DFT results

Ag3Zn2Al (Cmmm) by DFT-r2SCAN (remark: doubtful: two programs disagree under PBEsol) -> lattice constant a 4.481 Å, unit cell dimension b 13.44 Å, length of lattice vector c 3.118 Å
Nb4C2SeSTe2 (Cm) by r2SCAN+D3(BJ) -> minimum distance from Se to its nearest neighbors 2.609 Å, longest Se–X distance (X = first-shell neighbor) 2.616 Å
Zr4C3O (Cmmm) by DFT-r2SCAN -> volume per atom 12.8 Å³/atom
HfZr2S3Te3 (Cm) by rVV10 -> volume per atom 27.4 Å³/atom
YNb2Ge2 (I4/mmm), on the lattice of YV2Ge2 by DFT-r2SCAN (remark: doubtful) -> intraband plasma energy for polarisation parallel to the c axis 3.235 eV
CoPtCu (Imm2) by EAM (force field) -> arithmetic mean of the Voigt and Reuss shear moduli 51.66 GPa, Young's modulus E in the Hill approximation 141.9 GPa, VRH Poisson's ratio 0.373, aggregate compressional wave velocity V_P 4.199 km s⁻¹, polycrystalline shear wave velocity 1.889 km s⁻¹, elastic-constant Debye temperature T_D 276.0 K
Ag2CdGeTe4 (I-42m) by DFT (LDA) -> compression modulus 52 GPa
MgNiSc2 (P4/mmm) by DFT-PBEsol -> volume per atom 18.3 Å³/atom
La6As2SbBi2P (C2/m) by TM -> density of electronic states g(E) within roughly 0.4 eV on either side of the Fermi level 0.224 states/eV per atom
Si5CGe4 (I-4m2) by HSE03 (remark: without LO-TO splitting) -> maximum zone-center phonon frequency (no LO-TO splitting) 572 cm-1
WRh (P4/nmm) by DFT-PBEsol -> lowest zone-center optical phonon frequency (negative if imaginary) 89.48 cm-1
PtAu3 (C2/m), +1.2% biaxial strain in the (001) plane by SevenNet-l3i5 (machine-learned potential) -> volume per atom 17.5 Å³/atom
SrNbNO2 (I4cm), +1% uniaxial strain along [110] by DFT-PBEsol -> strain energy per atom 1.020 meV per atom, tension-positive uniaxial stress 2.493 GPa
Nb3Au2 (I4/mmm), -1.5% strain applied along the [100] axis by DFT-PBEsol (remark: without LO-TO splitting) -> maximum zone-center phonon frequency (no LO-TO splitting) 248 cm-1
MgTaAu2 (I4/mmm) by OFR2 -> E_form -0.14 eV per atom
Y3Ag3ZrTe8 (R-3m) by DFT-HSE06 -> calculated energy band gap 1.05 eV
ordered Zn0.25Cd0.75Te (P3m1) by r2SCAN+D3(BJ)-ATM -> m_h* (harmonic average over directions) 0.257 m0
ordered Sn0.5Si0.5S2 (I-4) by DFT-PBEsol -> static dielectric constant κ 9.1
Zn6S5Te (Cm) by Stillinger-Weber (force field) -> compression modulus 89 GPa
Cs2Au6Se3S (Cm) by DFT-r2SCAN -> compression modulus 12 GPa
MoIr2Zn (P4/mmm) by rMS-RPBEl -> E_form -0.28 eV per atom
RuCu2 (P-3m1) by DFT-HSE06 (remark: without LO-TO splitting) -> maximum zone-center phonon frequency (no LO-TO splitting) 223 cm-1
KMg2Cd2As3 (R-3m) by DFT-PBEsol (remark: doubtful: the gap is so narrow that the bands may be crossed or inverted) -> calculated lowest direct band-gap energy E_dir 0.133 eV
SrTa2O6 (strontium metatantalate) (P-31m) by PET-OMat-S (machine-learned potential) -> energy difference ΔE with respect to the P4/mmm phase -6.91 meV per atom
MnInAl2 (I4/mmm) by RPA@PBEsol (remark: doubtful: it includes the strain energy of another functional's geometry) -> E_form 0.03 eV per atom
ordered ZnS0.8Te0.2 (R3m), P = 3 GPa by GW (G0W0@r2SCAN) -> calculated lowest direct band-gap energy E_dir 1.502 eV
YLuBiO2 (I4mm) by DFT-HSE06 -> density of electronic states g(E) within roughly 0.2 eV on either side of the Fermi level 0.100 states/eV per atom
YZn2GaAl (Imm2) by DFT-r2SCAN -> density of electronic states g(E) within roughly 0.2 eV on either side of the Fermi level 0.189 states/eV per atom, ħω_p (directional average) 4.422 eV, ρ_0λ averaged over transport directions 22.75 10⁻¹⁶ Ω m²
HgO (mercury monoxide) (R3m), constrained to the CdO lattice by DFT-PBEsol (remark: without LO-TO splitting) -> maximum zone-center phonon frequency (no LO-TO splitting) 401 cm-1
Ta2Pd (I4/mmm) by EAM (force field) (remark: doubtful: it relaxed to a cell whose proportions differ from the given one's by over 8%) -> volume per atom 16.9 Å³/atom
YScInN3 (P3m1), (10-10)-plane biaxial strain: -0.75% by DFT-HSE06 -> calculated energy band gap 2.19 eV
MgCdHg2S4 (I-42m) by DFT (LDA) -> E_form -0.66 eV per atom